* rock-salt TaC (#225), +3% [111] uniaxial strain: N12 (remark: without LO-TO splitting) highest-frequency Γ mode without LO–TO splitting 580 cm⁻¹